According to DFT-r2SCAN, tetragonal Cr$_{2}$Rh$_{9}$Zn (P4/mmm) has a largest sphere-integrated spin magnetisation of 2.63 Bohr magnetons.
According to r²SCAN+U+rVV10, tetragonal BaMnBr$_{4}$ (I4$_{1}$/amd) has a largest sphere-integrated spin magnetisation of 4.42 Bohr magnetons.
According to DFT-r2SCAN, tetragonal Sr$_{3}$Tc$_{2}$O$_{7}$ (I4/mmm) has a largest sphere-integrated spin magnetisation of 1.47 Bohr magnetons.
According to r²SCAN+rVV10, VPS4 (P-1) has a largest sphere-integrated spin magnetisation of 1.80 Bohr magnetons.
At the r²SCAN+U level, Ba3CaPu2O9 (P321) shows a largest sphere-integrated spin magnetisation of 2.73 Bohr magnetons and a total energy of the lowest non-AM ordering minus that of the lowest AM ordering of -3.5 meV per magnetic atom.
According to DFT-r2SCAN, orthorhombic YHfCo$_{2}$Zn (Imm2) has a largest sphere-integrated spin magnetisation of 0.94 Bohr magnetons.
According to r²SCAN+rVV10, Tl3USn2Se6 (C2/m) has a largest sphere-integrated spin magnetisation of 1.41 Bohr magnetons.
According to r²SCAN+U, monoclinic K$_{2}$CoO$_{2}$ (P2$_{1}$/c) has a largest sphere-integrated spin magnetisation of 2.29 Bohr magnetons and a total energy of the lowest non-AM ordering minus that of the lowest AM ordering of -41 meV per magnetic atom.
At the r²SCAN+U level, monoclinic Mg(VO)$_{2}$(PO$_{4}$)$_{2}$ (C2/m) shows a largest sphere-integrated spin magnetisation of 0.71 Bohr magnetons.
At the DFT-r2SCAN level, orthorhombic LaFeSi (Pnma) shows a largest sphere-integrated spin magnetisation of 2.56 Bohr magnetons and a total energy of the lowest non-AM ordering minus that of the lowest AM ordering of -34 meV per magnetic atom.
According to r²SCAN+rVV10, trigonal Cr$_{2}$AsTe$_{6}$ (P-31m) has a largest sphere-integrated spin magnetisation of 3.08 Bohr magnetons.
At the DFT-r2SCAN level, triclinic PtGaF$_{6}$ (P-1) shows a largest sphere-integrated spin magnetisation of 0.56 Bohr magnetons.